reaction Mo(acac)* → Mo* + acac* on Mo(111), acac: acetylacetonate / harmonic transition-state theory on rev-vdW-DF2 (remark: this method missed its lab check on barriers; the barrier may be too low, as DFT didn't follow the whole path; an earlier saddle may be higher; the saddle is mainly another motion than the bond's breaking) / log10(k1/s⁻¹), forward step, T = 200 °C: 3.4 / log10(k1/s⁻¹), forward step, T = 300 °C: 5.1 / log10(k1/s⁻¹), forward step, T = 400 °C: 6.3 / log10 of the site-normalized backward rate constant in s⁻¹ at unit coverages, 300 °C: 4.2
reaction Ru(Me-amd)2(CO)2* → Ru(CH3NC(CH3)NCH2)(Me-amd)(CO)2* + H* on Ru(0001) precovered with 10.1 H per nm², 1.59 nm² cell, Me-amd: N,N'-dimethylacetamidinate / harmonic transition-state theory on rev-vdW-DF2 (remark: this method missed its lab check on clean surfaces' barriers; the search may have missed a lower arrangement of the layer; may be too fast, as any rise to the separated fragments isn't counted) / log10(k1/s⁻¹), forward step, T = 200 °C: 4.7 / log10(k1/s⁻¹), forward step, T = 300 °C: 6.0 / log10(k1/s⁻¹), forward step, T = 400 °C: 7.0